CH<sub>3</sub>CNHCH<sub>2</sub> adsorbed on the Ru(10-15) surface by rev-vdW-DF2 (remark: this method missed its lab check) => E<sub>form</sub> (ref. CH<sub>4</sub>(g), NH<sub>3</sub>(g), H<sub>2</sub>(g)) 1.77 eV